Simulation summary

With r2SCAN on r2SCAN+rVV10 geometries, we obtain for a C atom (bonded to 2 H, N and C; C-N 1.47 Å, C-C 1.52 Å; one of 2 alike) of intact adsorbed SiH2(NEt2)2 on (2×2)-O/Ru(0001) (0.25 ML, hcp hollow) (θ = 0.57 nm⁻²) (remark: partly dissociated, with a bond stretched by over 18%; at best metastable, as a reacted form is lower; a bond of the surface opens) a ground-state partial charge on C from Bader analysis of 0.38 e, a Bader charge on C in the core-hole state, including the charge of the hole of -0.74 e, a change in adsorbate Bader electron population from the ground state to the core-hole state (overestimates electron transfer) of 0.43 and a difference between the highest and lowest initial-state C 1s shifts of like atoms of 0.09 eV.